Simulation summary

Calculations on Nd3FeO6 [Cmc21, no. 36] with r2SCAN+U yield an effective density of valence states at 300 K of 4.8e+20 per cm³, a distance to the next valence band of its spin of 0.01 eV and a distance to the valence top of the other spin of 0.25 eV.
Calculations on TlMn3(BO3)4 [C2, no. 5] with r2SCAN+U yield an effective density of valence states at 300 K of 1.1e+20 per cm³, a distance to the next valence band of its spin of 0.37 eV and a distance to the valence top of the other spin of 0.11 eV.
With r2SCAN+rVV10, we obtain for BaUI6 [Cc, no. 9] an effective density of valence states at 300 K of 7.1e+20 per cm³, a distance to the next valence band of its spin of 0.00 eV and a distance to the valence top of the other spin of 0.55 eV.
Calculations on Rb3Sr2RhO6 [C2/m] with DFT-r2SCAN yield an effective density of valence states at 300 K of 7.9e+20 per cm³, a distance to the next valence band of its spin of 0.82 eV and a distance to the valence top of the other spin of 0.36 eV.
Calculations on ThUO4 [R-3m] with r2SCAN+U yield an effective density of valence states at 300 K of 6e+20 per cm³, a distance to the next valence band of its spin of 0.15 eV and a distance to the valence top of the other spin of 2.35 eV.
Calculations on Rb3ScU2Se6 [C2/m] with r2SCAN+rVV10 yield an effective density of valence states at 300 K of 3.5e+20 per cm³, a distance to the next valence band of its spin of 0.00 eV and a distance to the valence top of the other spin of 2.11 eV.
Calculations on MnTi2S6 [P-3m1, no. 164] with r2SCAN+rVV10 yield an effective density of valence states at 300 K of 5e+19 per cm³, a distance to the next valence band of its spin of 0.00 eV and a distance to the valence top of the other spin of 0.01 eV.
Calculations on Sr2NiSbO6 [I4/m, no. 87] with r2SCAN+U yield an effective density of valence states at 300 K of 1.6e+19 per cm³, a distance to the next valence band of its spin of 0.13 eV and a distance to the valence top of the other spin of 0.23 eV.